Computed values

Formula	Space group	Case	Functional	Remark	Result
TiSeS4	P2/m, #10	same cell size and shape as ZrSeS4	PBEsol+DMFT	-	largest long-lived d-shell local moment in the paramagnetic state 0.017 Bohr magnetons; largest instantaneous d-shell magnetic moment 1.440 Bohr magnetons
Nb2RuIrO8	Imm2, #44	-	PBEsol+DMFT	-	largest long-lived d-shell local moment in the paramagnetic state 0.805 Bohr magnetons; largest instantaneous d-shell magnetic moment 1.421 Bohr magnetons
Ir2Co7Ni	P3m1, #156	-	PBEsol+DMFT	-	largest long-lived d-shell local moment in the paramagnetic state 0.855 Bohr magnetons; largest instantaneous d-shell magnetic moment 1.642 Bohr magnetons; quasiparticle mass renormalization 2.106
LiTiSe2	R-3m, #166	-	PBEsol+DMFT	-	largest long-lived d-shell local moment in the paramagnetic state 0.499 Bohr magnetons; largest instantaneous d-shell magnetic moment 1.549 Bohr magnetons; quasiparticle mass renormalization 1.573
MnZn4Cd2	I4/mmm	-	PBEsol+DMFT	not the ground state	largest long-lived d-shell local moment in the paramagnetic state 1.732 Bohr magnetons; largest instantaneous d-shell magnetic moment 2.614 Bohr magnetons; quasiparticle mass renormalization 2.498
Mn2Au3	I4/mmm, #139	+2% isotropic strain within the (001) plane	PBEsol+DMFT	-	largest long-lived d-shell local moment in the paramagnetic state 3.856 Bohr magnetons; largest instantaneous d-shell magnetic moment 3.946 Bohr magnetons
Co2Ag	I4/mcm, #140	same cell size and shape as Co2Cu	PBEsol+DMFT	-	largest long-lived d-shell local moment in the paramagnetic state 1.037 Bohr magnetons; largest instantaneous d-shell magnetic moment 1.638 Bohr magnetons; quasiparticle mass renormalization 2.882
VAl2Fe	Cmme, #67	-	PBEsol+DMFT	-	largest long-lived d-shell local moment in the paramagnetic state 0.474 Bohr magnetons; largest instantaneous d-shell magnetic moment 1.918 Bohr magnetons; quasiparticle mass renormalization 1.468
Co2Ga2S5	P6_3/mmc, #194	-	PBEsol+DMFT	-	largest long-lived d-shell local moment in the paramagnetic state 0.792 Bohr magnetons; largest instantaneous d-shell magnetic moment 1.524 Bohr magnetons; quasiparticle mass renormalization 2.798
LiY2RuO6	C2/m	-	PBEsol+DMFT	-	largest long-lived d-shell local moment in the paramagnetic state 2.327 Bohr magnetons; largest instantaneous d-shell magnetic moment 2.646 Bohr magnetons
Cr4Al3	I4/mmm, #139	-0.8% isotropic strain within the (001) plane	PBEsol+DMFT	-	largest long-lived d-shell local moment in the paramagnetic state 0.659 Bohr magnetons; largest instantaneous d-shell magnetic moment 2.137 Bohr magnetons; quasiparticle mass renormalization 1.563
NbCo3B2	P6/mmm, #191	-	PBEsol+DMFT	-	largest long-lived d-shell local moment in the paramagnetic state 0.100 Bohr magnetons; largest instantaneous d-shell magnetic moment 1.711 Bohr magnetons; quasiparticle mass renormalization 1.257
HfMoZr4N6	Pm, #6	uniaxial [001] strain of +1.2%	PBEsol+DMFT	-	largest long-lived d-shell local moment in the paramagnetic state 0.185 Bohr magnetons; largest instantaneous d-shell magnetic moment 1.633 Bohr magnetons; quasiparticle mass renormalization 1.073
H4MnAs3NS6	R3, #146	+2.25% isotropic strain within the (0001) plane	PBEsol+DMFT	-	largest long-lived d-shell local moment in the paramagnetic state 4.818 Bohr magnetons; largest instantaneous d-shell magnetic moment 4.837 Bohr magnetons
Mn7LiCu4	Pmm2, #25	-	PBEsol+DMFT	-	largest long-lived d-shell local moment in the paramagnetic state 2.206 Bohr magnetons; largest instantaneous d-shell magnetic moment 2.844 Bohr magnetons
LiTiRhGe	F-43m, #216	-	PBEsol+DMFT	-	largest long-lived d-shell local moment in the paramagnetic state 0.018 Bohr magnetons; largest instantaneous d-shell magnetic moment 1.608 Bohr magnetons